AgMg$_{5}$Ca$_{3}$ [P$\bar{6}$2m, #189] / r2SCAN / lightness in the CIE L*a*b* color space: 90 / a* value: -3 / colour coordinate b*: 3 / chroma (C*$_{ab}$): 4
Zn$_{3}$Cu$_{2}$Ce [P6/mmm, #191] / r2SCAN / lightness in the CIE L*a*b* color space: 83 / a* value: -2 / colour coordinate b*: 17 / chroma (C*$_{ab}$): 17